First-principles data

CdHgZn2Te4 [Amm2], Cm order with 46% unlike pairs
functional: CAM-B3LYP
remark: doubtful: it includes the strain energy of another functional's geometry
total energy with respect to the Pm configuration with 46% unlike-atom pairs: 5.647 meV atom⁻¹

Ni2Fe2Co2Pd [Cm], R3m order with 0% unlike pairs
functional: r2SCAN meta-GGA
remark: doubtful: it includes the strain energy of another functional's geometry
total energy with respect to the Pm configuration with 46% unlike-atom pairs: 2.431 meV atom⁻¹